DFT results

According to r²SCAN, Bi₃SbSe₃ in P2₁/m has a hole effective mass (harmonic mean over directions) of 0.192 m_0.
At the MGGAC level, RhSn₂ in I4/mcm (+2% biaxial strain in the (001) plane, other dimensions held) shows an electronic density of states near the Fermi level (within about 0.2 eV) of 0.374 states/eV per atom.